Compound; Space group; System; Method; Remark; Result
the aqueous cleavage of the Sn-O bond of Sn(OH)3-OSn(OH)3 (a cluster model of SnO2) by H3PO4; -; 1 further explicit water, etchant at 1 mol/L, a path on which the metal first binds the new group; r²SCAN-D4/SMD//B3LYP-D4; "this method missed its lab check; includes the metal's uptake of water; the metal may hold too few waters; forms with a further bridge, which can be much lower, were left out"; "Gibbs energy of the reactant complex relative to the separated reactants (25 °C) -35.4 kJ/mol; Gibbs energy of the first intermediate relative to the separated reactants (with the bond whole and a new group other than water on the metal, 25 °C) -84.6 kJ/mol; Gibbs energy of the second transition state relative to the separated reactants (H transfer, 25 °C) -67.7 kJ/mol; Gibbs energy of the second intermediate relative to the separated reactants (with the bond whole and a new group other than water on the metal, 25 °C) -77.1 kJ/mol; Gibbs energy of the product complex relative to the separated reactants (25 °C) -38.1 kJ/mol"
amorphous indium zinc oxide with an atomic In:Zn ratio of 1:5; -; "O atom (bonded to 4 Zn; 3.09 Å from the defect) at interstitial H (charge -1; as a hydroxyl; nearest metals Zn at 2.4 Å, Zn at 2.6 Å, Zn at 2.7 Å, Zn at 2.9 Å and Zn at 3.0 Å)"; HSE06 on r²SCAN geometries; "such values missed their lab check; a learned potential made the glass; it may ionize in a larger cell; metals trap two of the electrons, and in HSE06 such forms are almost never as stable as charge +1"; quadrupole coupling C_Q of ¹⁷O -2.21 MHz
YAG (yttrium aluminium garnet); -; Be-for-Al substitution, Wyckoff position 24d, coordinated by 4 O at an average distance of 1.77 Å; DD-RSH-CAM; -; "distance from the Be atom to its nearest neighbour, O (charge +3) 1.47 Å; displacement of the Be atom from the lattice site (charge +3) 1.49 Å; distance from the Be atom to its nearest neighbour, O (charge +2) 1.49 Å; displacement of the Be atom from the lattice site (charge +2) 0.68 Å; distance from the Be atom to its nearest neighbour, O (charge 0) 1.65 Å; displacement of the Be atom from the lattice site (charge 0) 0.23 Å"
Mo(CH₂CHCH₂)₄* → Mo(CH₂CHCH₂)₃(CH₂CHCH)* + H* on Mo(110) precovered with 2.9 CH₂CHCH₂/nm²; -; surface cell area 1.75 nm²; harmonic transition-state theory on rev-vdW-DF2; "this method missed its lab check on clean surfaces' barriers; the layer rearranges into a higher form than its reference, and a lower one may exist; the search may have missed a lower arrangement of the layer; a lower path may have been missed; any barrier to entering the layer is left out; may be too fast, as any rise to the separated fragments isn't counted"; log10 of the reaction probability per collision from the gas (300 °C, if the layer doesn't block it) -0.2
gaseous Ge(allyl)2; -; name: bis(allyl)germanium; binary-encounter-Bethe (BEB) theory on G0W0 levels//ωB97X-D3(BJ); not checked against measurements; electron energy at the peak of the ionization cross section 66 eV
In-Ga-Zn oxide (amorphous, 1:3:6 metal atomic ratio); -; "Zn atom (with a share of the trapped electrons; neighbours O at 1.94, 1.95 and 2.01 Å; nearest metal In at 2.56 Å; 3.58 Å from the defect) at interstitial H (charge -1; as a hydroxyl; nearest metals Zn at 2.3 Å, Zn at 2.4 Å, Ga at 2.6 Å, Zn at 2.6 Å and In at 3.0 Å)"; DFT-r2SCAN; "not checked against measurements; a learned potential made the glass; metals trap two of the electrons, and in HSE06 such forms are almost never as stable as charge +1; includes a lasting rearrangement of the glass; without the cell's charged background, about 0.2 eV higher per unit of positive charge; with the core hole its sign may differ"; "initial-state Zn 1s binding-energy shift (relative to its element's mean in the defect-free film) 0.36 eV; initial-state Zn 1s binding-energy shift (relative to the same atom without the defect) 0.39 eV"
an N vacancy near the interface of SiO2 on the polar faces of Al0.25Ga0.75N; -; 0.7 Å into the Al0.25Ga0.75N from interface 2, the N face, (000-1), of Al0.25Ga0.75N against SiO2, total charge +2, reaction: H in the N vacancy → the vacancy + H on a nearby anion; HISS; "one path at one site in one model; may include a change elsewhere in the stack; the products have a lower arrangement; not checked against measurements"; "reverse barrier 1.68 eV; reaction energy (final less initial state) 0.01 eV"
In-Ga-Zn oxide (amorphous, 3:2:1 metal atomic ratio); -; "H atom (of a hydroxyl; nearest O at 0.975 and 1.93 Å; its O has Ga at 1.97 Å (which has 5 O), In at 2.22 Å (6 O), In at 2.47 Å (6 O)) at interstitial H (charge +1; as a hydroxyl; nearest metals Ga at 2.4 Å, In at 2.6 Å, Ga at 2.7 Å, Ga at 2.7 Å and In at 3.2 Å)"; HSE06 on r²SCAN geometries; "such values missed their lab check, which had only other elements; a learned potential made the glass"; "quadrupole coupling C_Q of ²H 0.267 MHz; field-gradient asymmetry η 0.09"
F_i in a-In-Ga-Zn-O (In:Ga:Zn = 4:2:3); -; per-site values, averaged; DD-PBE0; "a learned potential made the glass; not checked against measurements; a lower hop is often missed; one hop doesn't show how mobile it is"; lowest single-hop barrier (charge -1, F moves to another place) 1.37 eV
Ru (elemental ruthenium); P6₃/mmc; Si_Ru-H_i pair, separated by 2.14 Å, 4 host atoms adjacent to both, 5 Ru around H, 96-site supercell; DFT-r2SCAN; not checked against measurements; binding energy (positive if they attract) -0.243 eV
an extra La atom in amorphous MgAl2O4; -; charge +1, Fermi level at mid-gap, mean over cells' lowest sites; DD-PBE0 on r²SCAN geometries; "not checked against measurements; a learned potential made the glass; charge or spin leaves the guest in some cells"; solution energy (against a free La atom) -4.96 eV
In-Ga-Zn oxide (amorphous, 1:1:4 metal atomic ratio); -; "Ga atom (bonded to 4 O; 3.60 Å from the defect) at an O vacancy holding one H (charge +1; as H on metal; the missing O was bonded to 2 In and 2 Zn; nearest metals In at 1.9 Å, Zn at 2.0 Å, Zn at 2.2 Å, In at 3.0 Å and Ga at 3.0 Å)"; HSE06 on r²SCAN geometries; "such values missed their lab check; a learned potential made the glass"; quadrupole coupling C_Q of ⁷¹Ga -28.1 MHz
clean Ir(111) single-crystal surface; -; ordered monolayer of the thiol C11H25NS (R-SH → RS* + ½ H2, R = 11-aminoundecyl), 4.49 × 10¹⁴ molecules/cm², 2 per cell; rev-vdW-DF2; this kind of calculation missed its lab check; monolayer thickness (from the uncoated surface's top atom to the molecules', not counting H) 13.8 Å
In-Ga-Zn oxide (amorphous, 1:2:1 metal atomic ratio); -; In atom (bonded to 6 O at 2.14 to 2.29 Å), sample 7, generated by quenching, no defect introduced; LAK on r²SCAN geometries; "such values missed their lab check, which had only other elements; a learned potential made the glass"; quadrupole coupling C_Q of ¹¹⁵In -141 MHz
the aqueous cleavage of the Si-N bond of SiF2-NH in the ring SiF2NH(SiH2NH) (a cluster model of silicon nitride) by water (helped by H3PO4); -; 3 further explicit waters, etchant at 1 mol/L, associative path; ωB97M-V/C-PCM//B3LYP-D4; this method missed its lab check; "Gibbs energy of the third intermediate relative to the separated reactants (adduct, 25 °C) -38.8 kJ/mol; Gibbs energy of the fourth intermediate relative to the separated reactants (adduct, 25 °C) -30.5 kJ/mol; Gibbs energy of the fifth intermediate relative to the separated reactants (adduct, 25 °C) -32.7 kJ/mol; Gibbs energy of the fifth transition state relative to the separated reactants (Si-O breaks, 25 °C) -24.0 kJ/mol; Gibbs energy of the sixth intermediate relative to the separated reactants (adduct, 25 °C) -53.4 kJ/mol; Gibbs energy of the sixth transition state relative to the separated reactants (Si-N breaks, 25 °C) -56.0 kJ/mol"
InGaZnO₄ (indium gallium zinc oxide); P2/m; Zn–Mg defect pair (Zn_Ga–Mg_Zn), cation-ordered cell, M = 1 μB at charge 0, M = 0 μB at charge -1; DFT-r2SCAN; such values missed their lab check; "effective phonon energy (charge 0, along the 0/-1 configuration coordinate) 27 meV; relaxation energy (charge -1, from the geometry of charge 0) 0.42 eV; Huang Rhys factor (charge -1, from the geometry of charge 0) 8.6; effective phonon energy (charge -1, along the 0/-1 configuration coordinate) 33 meV; emission width at 0 K (electron capture at charge 0) 0.37 eV"